Task: estimate the HSE06+D3(BJ) result for As substituting for Se (next to 3 Pt) in Sn3PtS6Se2 [P3m1] (1 in 6) (remark: doubtful: it includes the strain energy of another functional's geometry).
Answer: energy of substitution 1.10 eV

Task: estimate the LDA result for $\mathrm{Bi_{Te}}$ (site 1 of 2) in ZrAg$_{2}$RbCsTe$_{4}$ [P2, no. 3] (substitution level 1/16) (remark: doubtful: it includes the strain energy of another functional's geometry).
Answer: energy of substitution 1.88 eV

Q: What does SCAN+rVV10 give for Pb substituting for Li (site 1 of 2) in Li2MgMnF6 [R3] (1 in 8) (remark: doubtful: it includes the strain energy of another functional's geometry)?
A: The energy of substitution is 6.16 eV.

Task: estimate the r2SCAN+rVV10 result for Au substituting for Co (12-fold site) in Ti4Co7Ge3Si3 [R3m] (1 in 14).
Answer: energy of substitution 1.79 eV

Task: estimate the MACE-MPA-0 (machine-learned potential) result for Ge substituting for Au in δ-AuSn [P63/mmc] (1 in 16).
Answer: energy of substitution 0.75 eV

Task: estimate the HSE06 result for $\mathrm{Li_{Ge}}$ (site 1 of 2) in 4H-Ge (substitution level 1/32) (remark: doubtful).
Answer: energy of substitution 2.02 eV

Task: estimate the vdW-DF-C09 result for Ta substituting for Sc in delafossite ScCuO2 [R-3m] (1 in 7) (remark: doubtful: it includes the strain energy of another functional's geometry).
Answer: energy of substitution 4.70 eV

Q: What does GAM give for Zn substituting for Al in Pb2AlTaO6 [R-3] (1 in 4)?
A: The energy of substitution is 4.45 eV.

Task: estimate the LDA result for $\mathrm{O_{P}}$ (3-fold site) in NiVP [P$\bar{6}$2m, no. 189] (substitution level 1/9) (remark: doubtful: it includes the strain energy of another functional's geometry).
Answer: energy of substitution 1.32 eV

Task: estimate the SevenNet-0 (machine-learned potential) result for $\mathrm{Al_{Ge}}$ in β-MoGe$_{2}$ (substitution level 1/18).
Answer: energy of substitution -0.67 eV

Task: estimate the r2SCAN result for Zn substituting for Al (11-fold site) in Pt2Al3 [P-3m1] (1 in 27) (remark: doubtful).
Answer: energy of substitution 0.86 eV

Task: estimate the r2SCAN+SOC result for $\mathrm{La_{Ta}}$ (site 1 of 2) in 6R-TaSe$_{2}$ [R3m, no. 160] (substitution level 1/8) (remark: doubtful: it includes the strain energy of another functional's geometry).
Answer: energy of substitution -0.53 eV

Task: estimate the LDA result for $\mathrm{Au_{Pd}}$ in Ni$_{4}$PdTi [F$\bar{4}$3m, no. 216] (substitution level 1/4) (remark: doubtful: it includes the strain energy of another functional's geometry).
Answer: energy of substitution -0.04 eV

Q: What does PBEsol give for Cu substituting for Zn (site 3 of 4) in Hg3Zn5Te8 [Cm] (1 in 10)?
A: The energy of substitution is 0.90 eV.

Task: estimate the HSE06 result for $\mathrm{As_{N}}$ (6-fold site) in ZnMg$_{5}$N$_{4}$ [Pmmn, no. 59] (substitution level 1/16) (remark: doubtful: it includes the strain energy of another functional's geometry).
Answer: energy of substitution 1.38 eV

Task: estimate the MACE-MPA-0 (machine-learned potential) result for $\mathrm{Bi_{Pt}}$ in PtTiSr$_{2}$O$_{6}$ [I4/m, no. 87] (substitution level 1/4).
Answer: energy of substitution -0.43 eV

Task: estimate the LDA result for Sn substituting for Si (site 3 of 3) in 5H-CaAlSi [P-6m2] (1 in 20) (remark: doubtful: it includes the strain energy of another functional's geometry).
Answer: energy of substitution 0.15 eV

Q: What does PBEsol give for $\mathrm{Ni_{Cu}}$ in Cu$_{2}$Ti$_{3}$O [P4$_{1}$32, no. 213] (substitution level 1/8)?
A: The energy of substitution is -0.39 eV.

Q: What does PET-OMat-S (machine-learned potential) give for $\mathrm{Pt_{Ir}}$ in IrTa$_{3}$ [Pm$\bar{3}$n, no. 223] (substitution level 1/8)?
A: The energy of substitution is 0.15 eV.

Task: estimate the HSE06 result for Au substituting for Cu in Li2CuRhO4 [P2/m] (1 in 4) (remark: doubtful: it includes the strain energy of another functional's geometry).
Answer: energy of substitution 1.23 eV

Task: estimate the r2SCAN result for $\mathrm{In_{Al}}$ (next to 9 Al and 3 Ni) in AlNi [P$\bar{3}$m1, no. 164] (substitution level 1/27) (remark: doubtful).
Answer: energy of substitution 0.61 eV

Q: What does SevenNet-l3i5 (machine-learned potential) give for $\mathrm{Se_{O}}$ (6-fold site) in Ir$_{2}$Ba$_{4}$O$_{9}$ [P$\bar{3}$m1, no. 164] (substitution level 1/18)?
A: The energy of substitution is 2.68 eV.

Q: What does r2SCAN give for $\mathrm{As_{P}}$ in IrPTe [Pca2$_{1}$, no. 29] (substitution level 1/8)?
A: The energy of substitution is 0.32 eV.

Q: What does PBEsol give for $\mathrm{Bi_{Se}}$ (next to 1 Cd, 2 Hg and 1 Zn) in Zn$_{3}$HgCd$_{2}$Se$_{6}$ [Cm, no. 8] (substitution level 1/18)?
A: The energy of substitution is 2.10 eV.